Formula & Space group & Method & Remark & r²SCAN co-adsorption energy of adjacent NH3 fragments [eV] \\
\hline
AgZn2Al(10-14) surface & #166 & DFT-r2SCAN & on (10−14), N next to Al, H to Al and Zn & 0.14 \\